In2Au4Pd (Cmmm) was studied in r²SCAN, where its d_NN(Au–Au) equals 2.79 Å, its Au–In nearest-neighbor distance equals 2.82 Å and its Pd–In nearest-neighbor distance equals 2.86 Å.
AlHf4C2O (P-6m2) was studied in r²SCAN, where its Hf–C nearest-neighbor distance equals 2.21 Å, its Hf–O nearest-neighbor distance equals 2.42 Å and its Hf–Al nearest-neighbor distance equals 2.98 Å.